{"formula": "K4Na2(O2)3", "sg": "Pbca", "xc": "derived from HSE06+D3, and from the study of self-trapping (r2SCAN, with the carrier's self-interaction removed), with any spin-orbit correction", "theoretical separation of the self-trapped hole level from the CBM (any SOC correction included in the gap) [eV]": 1.74}
{"formula": "LiBrF4", "sg": "I-4", "xc": "derived from HSE06, and from the study of self-trapping (r2SCAN, with the carrier's self-interaction removed), with any spin-orbit correction", "theoretical separation of the self-trapped hole level from the CBM (any SOC correction included in the gap) [eV]": 2.05}
{"formula": "SrSn3F12", "sg": "C2", "xc": "derived from HSE06, and from the study of self-trapping (r2SCAN, with the carrier's self-interaction removed), with any spin-orbit correction", "theoretical separation of the self-trapped hole level from the CBM (any SOC correction included in the gap) [eV]": 1.66}